Computed values

(1 0 0)-oriented N1 Os2 Zr4 surface (Fd-3m) / r2SCAN / work function 3.29 eV
Ag2 Ni1 O2 Se2 Sr2 (I4/mmm) / r2SCAN / bulk modulus 76 GPa
Hf1 S5 Se1 Zr1 (Pm) / r²SCAN+D4 / net magnetic moment 0.00 μB per atom
Mn1 Na1 O6 W1 Y1 (P21), start: r²SCAN / G0W0 from r²SCAN / band gap by G0W0 from r2SCAN 3.25 eV / least direct gap within one spin by G0W0 from r2SCAN 3.25 eV / splitting of the conduction edge between the spins by G0W0 from r2SCAN 0.00 eV / splitting of the valence edge between the spins by G0W0 from r2SCAN 0.00 eV
HfZr2N4 (Pnma) / r²SCAN+rVV10 / net magnetic moment 0.00 μB per atom
Au2 Y1 Zn3 (P6/mmm) / r2SCAN / density 10.51 g/cm³ / energy above competing phases -22 meV/atom / cohesive energy 3.10 eV/atom / states at Fermi level 0.41 per eV per atom
In3 Sc7 (Immm) / r²SCAN+rVV10 / formation energy -0.43 eV per atom
Zr3Ge (P42/n) / r2SCAN / net magnetic moment 0.00 μB per atom